Calculated properties

Calculations on RuCo2Ag [P3m1] with r²SCAN+rVV10 yield a magnetic moment of 0.9 μB per atom.
As measured, bulk Se (hexagonal tellurium structure) has a band gap of 1.8 eV (298 K). Calculations on the selenium(001) surface [Cmcm] (thickness t = 11.3 Å) with DFT-r2SCAN yield a calculated band gap of 0.0 eV.
Calculations on a Sn dopant on an In site (9-fold site) in CoAuIn$_3$ [P3m1] (1 in every 18 substituted) with BLYP yield a density of states within about 0.4 eV of the Fermi level of 0.403 states/eV per atom.
With LAK, we obtain for SrCaGe [P4/nmm] an electron effective mass of 0.37 electron masses.